DFT results

| crystal | space group | theory | remark | mixing enthalpy with respect to P4/mmm ScRhPt$_2$ and P4/mmm ScCoPt$_2$ [meV atom⁻¹] |
|---|---|---|---|---|
| Sc$_3$CoRh$_2$Pt$_6$ | No. 12 | optB88-vdW | doubtful: it includes the strain energy of another functional's geometry | 3.873 |